Compound & System & Theory & Hirshfeld charge on the V atom [e] & Hirshfeld charge on the hydroxo ligand [e] & Least positive Hirshfeld charge on one ethoxo ligand [e] & Most positive Hirshfeld charge on one ethoxo ligand [e] & Hirshfeld spin population on the V atom & Hirshfeld spin population on the hydroxo ligand \\
\hline
gaseous V(OH)(OEt)3 & name: triethoxo(hydroxo)vanadium & ωB97X-D3(BJ) & 0.56 & -0.18 & -0.15 & -0.12 & 0.93 & 0.03 \\